monoclinic SnIrS (P21/c), (010) surface plane, Sn-terminated, with S beneath
functional: r2SCAN
outward shift δz of outer Sn atoms with respect to mid-slab: 0.17 Å

monoclinic Y2CoF8 (C2/m), (11-1) surface plane, F-terminated, with YF, F and F beneath
functional: r2SCAN+U
outward shift δz of outer F atoms with respect to mid-slab: -0.23 Å

orthorhombic Fe3Co (Cmcm), (110) surface plane, terminated by 2 Fe, with FeCo beneath
functional: r2SCAN
outward shift δz of outer Fe atoms with respect to mid-slab: -0.07 Å

monoclinic Sc8RhPd2 (C2/m), (010) surface plane, Sc8RhPd2-terminated, with Sc8RhPd2 beneath
functional: r2SCAN
outward shift δz of outer Rh atoms with respect to mid-slab: -0.45 Å
outward shift δz of outer Pd atoms with respect to mid-slab: -0.34 Å

hexagonal URhIn (P-62m), (10-10) surface plane, terminated by half a plane of URhIn, with In beneath
functional: r2SCAN
outward shift δz of outer In atoms with respect to mid-slab: -0.19 Å
outward shift δz of outer Rh atoms with respect to mid-slab: -1.71 Å
outward shift δz of outer U atoms with respect to mid-slab: -0.52 Å

orthorhombic Fe3B4 (Immm), (011) surface plane, terminated by half a plane of Fe, with B beneath
functional: r2SCAN
outward shift δz of outer Fe atoms with respect to mid-slab: -0.26 Å

cubic Rb3BiSe3 (P213), (100) surface plane, Se-terminated, with Rb beneath
functional: r2SCAN+rVV10
outward shift δz of outer Se atoms with respect to mid-slab: 0.00 Å

rhombohedral SbSiSe3 (R-3), (10-14) surface plane, Se-terminated, with Se, Sb and Si beneath
functional: r2SCAN+rVV10
outward shift δz of outer Se atoms with respect to mid-slab: -0.01 Å

tetragonal CaRh2Ge2 (I4/mmm), (001) surface plane, terminated by half a plane of Ca, with Ge beneath
functional: r2SCAN
outward shift δz of outer Ca atoms with respect to mid-slab: -0.40 Å

monoclinic Ba2MnSi2O7 (C2/c), (110) surface plane, O-terminated, with O and BaSi beneath
functional: r2SCAN+U
outward shift δz of outer O atoms with respect to mid-slab: -0.37 Å

β-Li3TaO4 (C2/c), (001) surface plane, Li3TaO4-terminated, with Li3TaO4 beneath
functional: r2SCAN
outward shift δz of outer Ta atoms with respect to mid-slab: -0.04 Å

orthorhombic Ca3InN3 (Cmcm), (111) surface plane, Ca-terminated, with CaN beneath
functional: r2SCAN
outward shift δz of outer Ca atoms with respect to mid-slab: -0.26 Å

tetragonal LiUN2 (I41/amd), (101) surface plane, Li-terminated, with N beneath
functional: r2SCAN
outward shift δz of outer Li atoms with respect to mid-slab: -0.23 Å

schafarzikite-type MnSb2O4, (210) surface plane, terminated by half a plane of Mn, with SbO2 beneath
functional: r2SCAN+U
outward shift δz of outer Mn atoms with respect to mid-slab: -0.62 Å

orthorhombic Y2HfO5 (Cmcm), (001) surface plane, Y-terminated, with O beneath
functional: r2SCAN
outward shift δz of outer Y atoms with respect to mid-slab: -0.26 Å

Sm2(CN2)3 (C2/m), (010) surface, ending in Sm2(CN2)3 over Sm2(CN2)3
functional: r2SCAN
outward shift δz of outer Sm atoms with respect to mid-slab: -0.17 Å

Heusler Ru2TiSi, (111) surface plane, terminated by half a plane of Ti, with Ru beneath
functional: r2SCAN
outward shift δz of outer Ti atoms with respect to mid-slab: -0.17 Å

Sr2Pd2Al (Fdd2), (010) surface, ending in half a plane of Al over Sr
functional: r2SCAN
outward shift δz of outer Al atoms with respect to mid-slab: -0.38 Å

monoclinic BiTeS (C2/m), (10-1) surface plane, terminated by half a plane of S, with Bi beneath
functional: r2SCAN+rVV10
outward shift δz of outer S atoms with respect to mid-slab: -0.15 Å

monoclinic Dy2O2(SO4) (C2/c), (310) surface plane, O-terminated, with 4 O beneath
functional: r2SCAN
outward shift δz of outer O atoms with respect to mid-slab: -0.05 Å

Ba(OH)Br (Pnma), (001) surface, ending in Br over BaH
functional: r2SCAN
outward shift δz of outer Br atoms with respect to mid-slab: -0.07 Å

Pt5AlP (P4/mmm), (101) surface, ending in half a plane of Pt over Pt and Pt
functional: r2SCAN
outward shift δz of outer Pt atoms with respect to mid-slab: -0.21 Å

monoclinic InTe2Se (P21/m), (10-1) surface plane, terminated by Te (out of TeSe), with Se (out of TeSe) and Te beneath
functional: r2SCAN+rVV10
outward shift δz of outer Te atoms with respect to mid-slab: -0.04 Å

CaZnFe(AsO4)2(O2) (P-1), (001) surface, ending in half a plane of CaO2 over As
functional: r2SCAN+U
outward shift δz of outer Ca atoms with respect to mid-slab: -0.38 Å